Crystal, Space group, Theory, Result
Sc4Rh2PdCu, No. 166, r2SCAN, mean Bader charge on scandium atoms 1.56 e; mean Bader charge on rhodium atoms -1.86 e; mean Bader charge on palladium atoms -1.48 e; mean Bader charge on copper atoms -1.04 e
PdHBr4, No. 15, r2SCAN+rVV10, mean Bader charge on palladium atoms 0.67 e; mean Bader charge on hydrogen atoms 0.28 e; mean Bader charge on bromine atoms -0.24 e